Calculated properties

compound	case	method	remark	quadrupole coupling C_Q of ¹⁷O [MHz]
a-InGaZnO4 (low density, 5.24 g/cc)	O atom (bonded to 2 In, 1 Ga and 1 Zn; 2.83 Å from the defect) at an O vacancy (charge 0; the missing O was bonded to 1 In, 2 Ga and 1 Zn; nearest metals Zn at 1.7 Å, Ga at 1.8 Å, Ga at 1.9 Å, In at 2.5 Å and Zn at 3.7 Å)	HSE06 on r²SCAN geometries	such values missed their lab check; a learned potential made the glass	3.92